## WGeSi (space group #107), (110) surface plane, film 11.6 angstroms in thickness
PET-OMat-S (machine-learned potential) results
surface energy γ: 1.70 J/m2

## Cu
DFT (PBE) results
calculated band gap: 0.00 eV
lab value: band gap = 0 eV (a metal, no gap)

## TaWMo2 (space group Cmm2), Ti substituting for Ta, 25% Ti
r2SCAN meta-GGA results
average DOS within approximately ±0.4 eV of the Fermi level: 0.551 states/eV per atom

## NaBiSe2 (space group Fd-3m), (001) surface, 9.1 Å film
DFT (PBE) results
CBM depth below vacuum: 3.56 eV

## Pt2GeSi (space group #51), (100) surface plane, film 7.3 angstroms in thickness
r2SCAN meta-GGA results
E_vac − EF: 5.00 eV

## Zn2SnGeS6 (space group #146)
DFT (PBE) results
remark: doubtful: the cell and its end members may not have kept one structure
alloy formation enthalpy from the R3c parent compounds ZnSnS3 and ZnGeS3: 5.220 meV/atom

## GaAs (gallium arsenide) (space group #166), (0001) surface plane, film 6.7 angstroms in thickness
PET-OMAD-S (machine-learned potential) results
surface energy γ: 0.77 J/m2
lab value: GaAs (zinc-blende, F-43m): surface energy = 0.86 J/m² ((110) face)

## Y4Ti3NiO12 (space group P-1)
DFT (PBE) results
remark: not the ground state
ΔHf: -3.05 eV/atom

## MoAlB MAB phase (space group Cmcm), neutral Mo vacancy, 30-atom cell
rSCAN results
average DOS within approximately ±0.4 eV of the Fermi level: 0.275 states/eV per atom

## Ba2TiSnO6 (barium titanium tin oxide) (space group #38), neutral O monovacancy (V(O)) (next to 1 Sn and 1 Ti), relative to the pure elements, supercell of 40 atoms
DFT (PBEsol) results
E_form: 4.28 eV

## Al4PSb3 (space group #8)
DFT (PBEsol) results
a-axis lattice constant: 15.71 Å
unit-cell parameter b: 4.227 Å
lattice parameter c: 7.309 Å
β angle of the conventional unit cell: 117.7 degrees

## rock-salt RbCl (space group #225), (001) surface plane, film 16.4 angstroms in thickness
DFT (PBEsol) results
avg. NN distance rNN: 3.252 Å
geometric slab thickness excluding atomic radii: 13.07 Å
shortest nearest-neighbor distance: 3.238 Å

## NaLaO2 (sodium lanthanum oxide), film with its surfaces parallel to the (110) planes, approximately 8 Å thick, with Lu on the outermost La sites
r2SCAN meta-GGA results
VBM depth below vacuum: 4.46 eV

## CsRbNi2Cl6 (cesium rubidium nickel chloride) (space group #187), neutral F interstitial (F(i)), 30-atom supercell
r2SCAN meta-GGA results
net magnetic moment of the simulation cell (spin only): 11 Bohr magnetons
maximum spin magnetic moment on a single atom: 1.588 Bohr magnetons

## Zn5S4Se (space group #160), (11-20) surface plane, film 5.8 angstroms in thickness
DFT (PBE) results
surface energy γ: 0.41 J/m2

## Na8TeSeO10 (space group P1)
DFT (PBE) results
density ρ: 3.661 g cm⁻³
avg. NN distance rNN: 2.071 Å
a-axis lattice constant: 5.733 Å
unit-cell parameter b: 5.765 Å
lattice parameter c: 8.542 Å
average distance d_avg from Te to the 6 nearest atoms: 1.991 Å